Simulation summary

crystal	symmetry	case	functional	remark	result
gaseous Ge(iPr)Cl2	-	name: dichloro(isopropyl)germanium	ωB97M-V//ωB97X-D3(BJ)	not checked against measurements	adiabatic electron affinity EA_ad 2.89 eV
(101) surface of α-cristobalite SiO2 with 4.9 Q³ silanols/nm²	-	band of the bend of OH bonded to Si (the higher in wavenumber of 2 such; one mode per cell) at the reacting site after the step O-HfCl3* + NH3 → O-HfCl2(NH2)* + HCl (earlier: HfCl4 binds at O-H and loses Cl as HCl), lateral cell size 1.6 nm²	DFT-PBEsol	not checked against measurements; the product may have lower forms; rough, from few k-points	absolute IR intensity A per cell (E ∥ surface, both directions summed) 32 km/mol
2H-MoTe2	P6_3/mmc, No. 194	Bi-for-Te substitution (Bi(Te)), using elemental reference phases for the atomic chemical potentials	rev-vdW-DF2 with HSE06 band edges	not checked against measurements	formation energy with the Fermi level at midgap 1.17 eV; preferred defect charge q with the electron chemical potential at mid-gap -1 e
clean NiSi(010) with adsorbed GeH4, face indexed in Pnma with b the shortest axis	-	coverage 0.89 per nm², reacted: split into GeH3 (on Ni and Si) and H (on Si), 1 Ge-H bond opened	vdW-DF2	not checked against measurements; the product may have another structure in this method; the thin slab distorts; the surface is metastable, as it has a lower form; other products may be lower	reactive chemisorption energy, gas-phase reference (negative = exothermic) -0.66 eV
Si(110) slab with H atoms on the remaining surface sites	-	band of the symmetric Si-H stretch of SiH3 bonded to Si (one mode per cell) at the reacting site before the step Si2H5* → SiH* + SiH4(g) (at two bonded surface atoms (Si-Si2H5 and Si-H)), lateral cell size 1.3 nm²	DFT-PBEsol	not checked against measurements	absolute IR intensity A per cell (E-field perpendicular to the surface) 25 km/mol
SiH4 adsorbed on Co(0001)	-	-	rev-vdW-DF2	some starts fell apart, so it may be short-lived	ΔZPE of adsorption -0.09 eV; net QTAIM charge on the adsorbate -0.03 e; adsorption-induced work function change at a coverage of one adsorbate per 0.85 nm² -0.44 eV; wavenumber of the stiffest harmonic adsorbate mode 2166 1/cm
W	Im-3m, No. 229	suspended (110)-oriented film, 2.24 nm in thickness,, [001] transport, 10 ML slab, 300 K	PBEsol on rescaled r2SCAN geometries	not checked against measurements	ballistic conductance per unit width at E − E_F = -0.2 eV 29.4 G₀/nm; ballistic conductance per unit width at E − E_F = -0.1 eV 29.6 G₀/nm; ballistic conductance per unit width at E − E_F = +0.1 eV 34.4 G₀/nm; ballistic conductance per unit width at E − E_F = +0.2 eV 36.0 G₀/nm
NbAu2	P6/mmm, No. 191	-	TASK	not checked against measurements; the lattice has imaginary phonons at 295 K in one or more functionals	resistivity–mean free path product for transport along a, constant-λ approximation 31.7 ×10⁻¹⁶ Ω m²; ρ₀λ product along c (constant mean free path approximation) 9.53 ×10⁻¹⁶ Ω m²; orientation-averaged ρ₀λ figure of merit in the constant-mean-free-path approximation 17.9 ×10⁻¹⁶ Ω m²
TaH3Cp2 adsorbed on Si-terminated TaSi2(10-12)	-	-	detailed balance with unit sticking on r2SCAN+rVV10//rev-vdW-DF2	the same calculation in rev-vdW-DF2 missed its lab check on binding energies	log10(k_des/s⁻¹) at 200 °C 1.8; log10(k_des/s⁻¹) at 300 °C 4.6; log10(k_des/s⁻¹) at 400 °C 6.4
layered hexagonal Al0.75Sc0.25N alloyed with Y (16.7% of the cation sublattice), flat layers imposed	-	in-plane lattice fixed to that of wurtzite (0001) at -2% biaxial strain, one Al28Sc12Y8N48 special quasirandom structure	DFT-PBEsol	not checked against measurements	a-axis lattice constant 3.291 angstrom; unit-cell edge c 4.638 angstrom
t-ZrO2 (100) slab in vacuum (P42/nmc, 8 cation layers)	-	orientation given for a 3.6 × 3.6 × 5.2 Å bulk cell, each surface carrying 1 adsorbed HF per 37 Å²	LDA on r2SCAN+rVV10 geometries	not checked against measurements	surface energy γ (mean of both faces, relative to the crystal and free HF at 0 K) 0.54 J/m²; energy above the monoclinic bulk (space group P21/c), with HF referenced to the free molecule at 0 K 211.9 meV per cation; E(parent bulk) − E(monoclinic P21/c bulk) 54.7 meV per cation
clean (111) surface of iridium	-	intact adsorbed ZrCl4, adsorbed at an areal density of 0.98/nm²	r2SCAN on r2SCAN+rVV10 geometries	-	work function after adsorption 5.59 eV